low quartz (silica), substitutional C on the O site next to interstitial H, charge +1, atom: Si with 3 O at 1.59 to 1.61 Å and 1 C at 1.87 Å, 1.9 Å from the defect by r2SCAN meta-GGA -> QTAIM atomic charge of Si in the ground state 3.16 e, Bader charge difference Δq of Si (defective minus pristine crystal) -0.07 e
reaction Ni(CH2CHCH2)2(g) + 3 AlH(CH3)2(g) → NiAl3(s) + 6 C2H2(g) + 19/2 H2(g) by r²SCAN+rVV10//rev-vdW-DF2 (remark: this method missed its lab check, putting depositions too far uphill) -> electronic contribution to the reaction energy 13.89 eV, reaction Gibbs energy at 200 °C with all gaseous species at partial pressures of 1 bar 5.80 eV, reaction Gibbs energy at 300 °C with all gaseous species at partial pressures of 1 bar 4.46 eV, reaction Gibbs energy at 400 °C with all gaseous species at partial pressures of 1 bar 3.10 eV
monoclinic hafnium oxide, interstitial Ru, charge -1, spin 1/2, about C1 symmetry, nucleus: O with 3 Hf at 2.06 to 2.14 Å, 2.83 Å from the atom with the most spin by r²SCAN on HSE06 geometries (remark: this charge is never the stable one; in a test radical the isotropic part was over 25% off the all-electron value) -> isotropic ¹⁷O HFCC -14.8 MHz, anisotropic part b of the ¹⁷O hyperfine interaction (A∥ = a$_{iso}$ + 2b) -3.64 MHz
β-silicon nitride, substitutional Ti on the Si site, neutral defects at 1e20 cm⁻³ by r²SCAN + T-matrix and Boltzmann transport (remark: this method missed its lab check; this method makes the pure crystal's conductivity far too high) -> lattice thermal conductivity perpendicular to the c axis at 300 K 82.5 W/mK, lattice thermal conductivity along the c axis at 300 K 156 W/mK
N dopant at the O site of amorphous Ga-Zn-O with cation ratio Ga:Zn = 1:5, O site originally coordinated by Ga (1.82 Å) and three Zn (1.96, 2.02, 2.38 Å), E$_F$ at the CBM, referenced to ½N$_2$ and ½O$_2$ by DD-PBE0 (remark: a learned potential made the glass; not checked against measurements, and a related check on crystals missed; one site in one model) -> energy required to form the defect in charge state +1 6.26 eV, energy required to form the defect in charge state -1 2.99 eV
TiNiSi-type LaPtSn [Pnma], r2SCAN-relaxed structure, b < a < c by DFT (PBEsol) -> v$_F$ (Fermi-surface average) 3.46 ×10⁵ m/s
the reaction Mo(CH2CHCH2)Cp(CO)2* → Mo(cyclo[CCHCHCHCH])(CH2CHCH2)(CO)2* + H* on Mo(110) precovered with 1.7 (Cp) per nm², 1.75 nm² cell by rev-vdW-DF2 -> transition-state C–H bond length for the bond being broken 1.45 angstrom, rigid-slab imaginary frequency at the first-order saddle point, given as a positive number 888 1/cm, net atomic Bader charges summed over the adsorbate in the transition state -3.28 e, zero-point energy correction to the forward activation energy -0.18 eV
Na–Ru pair (neutral atoms, isolated), lowest electronic state identified by scalar-relativistic r²SCAN -> HOMO energy at 0.5 Å -4.75 eV, HOMO energy at 0.6 Å -4.41 eV, HOMO energy at 0.7 Å -4.33 eV, HOMO energy at 0.8 Å -4.11 eV, HOMO energy at 0.9 Å -3.39 eV, HOMO energy at 1 Å -3.35 eV